First-principles data

We ran r2SCAN+rVV10 on SnBiSe2I (space group P2_1/m, #11) and found that its average QTAIM charge of Bi is 1.16 e, its average QTAIM charge of Sn is 0.92 e, its average QTAIM charge of Se is -0.81 e and its average QTAIM charge of I is -0.46 e.
When Zn4Ni15Ti (space group P4/mmm, #123) is calculated with r2SCAN meta-GGA, the average QTAIM charge of Ti is 1.45 e, the average QTAIM charge of Ni is -0.18 e and the average QTAIM charge of Zn is 0.32 e.
We ran r2SCAN+U+rVV10 on C2H6MnO6 (space group P2_1/c, #14) and found that its average QTAIM charge of Mn is 1.61 e, its average QTAIM charge of H is 0.46 e, its average QTAIM charge of C is 1.70 e and its average QTAIM charge of O is -1.29 e.
When Au2Mg8Ge (space group Immm, #71) is calculated with r2SCAN meta-GGA, the average QTAIM charge of Mg is 1.47 e, the average QTAIM charge of Au is -4.31 e and the average QTAIM charge of Ge is -3.16 e.
When GaZn (space group Cmcm, #63) is calculated with r2SCAN meta-GGA, the average QTAIM charge of Zn is 0.02 e and the average QTAIM charge of Ga is -0.02 e.
We ran r2SCAN meta-GGA on Ag2RuSc3 (space group P4/mmm, #123) and found that its average QTAIM charge of Sc is 1.52 e, its average QTAIM charge of Ru is -1.85 e and its average QTAIM charge of Ag is -1.35 e.
We ran r2SCAN meta-GGA on Ga3FeMn2 (space group Cmce, #64) and found that its average QTAIM charge of Mn is 0.34 e, its average QTAIM charge of Fe is 0.07 e and its average QTAIM charge of Ga is -0.25 e.
We ran r2SCAN meta-GGA on SnRu2Y5 (space group I4/mcm, #140) and found that its average QTAIM charge of Y is 1.39 e, its average QTAIM charge of Ru is -2.33 e and its average QTAIM charge of Sn is -2.26 e.
We ran r2SCAN+U+rVV10 on Mo2NCl8 (space group P2/c) and found that its average QTAIM charge of Mo is 2.20 e, its average QTAIM charge of N is -0.86 e and its average QTAIM charge of Cl is -0.44 e.
When Ca3Ga2Sn4 (space group C2/m) is calculated with r2SCAN meta-GGA, the average QTAIM charge of Ca is 1.38 e, the average QTAIM charge of Ga is -0.28 e and the average QTAIM charge of Sn is -0.89 e.
We ran r2SCAN meta-GGA on Al2AuPd8 (space group Immm, #71) and found that its average QTAIM charge of Pd is -0.45 e, its average QTAIM charge of Au is -0.21 e and its average QTAIM charge of Al is 1.91 e.
We ran r2SCAN meta-GGA on Mn4Ta3Ti (space group P4/mmm, #123) and found that its average QTAIM charge of Ti is 1.23 e, its average QTAIM charge of Ta is 0.70 e and its average QTAIM charge of Mn is -0.83 e.
We ran r2SCAN meta-GGA on AlNi2Sc6 (space group Immm, #71) and found that its average QTAIM charge of Sc is 1.12 e, its average QTAIM charge of Ni is -2.18 e and its average QTAIM charge of Al is -2.37 e.
We ran r2SCAN+rVV10 on Ag6RhBr12 (space group R-3) and found that its average QTAIM charge of Ag is 0.60 e, its average QTAIM charge of Rh is 0.74 e and its average QTAIM charge of Br is -0.36 e.
We ran r2SCAN+rVV10 on SnGaBrCl4 (space group C2/m, #12) and found that its average QTAIM charge of Ga is 1.65 e, its average QTAIM charge of Sn is 1.28 e, its average QTAIM charge of Br is -0.53 e and its average QTAIM charge of Cl is -0.60 e.
When Cu6ZnGa2 (space group C2/m) is calculated with r2SCAN meta-GGA, the average QTAIM charge of Cu is -0.09 e, the average QTAIM charge of Zn is 0.17 e and the average QTAIM charge of Ga is 0.18 e.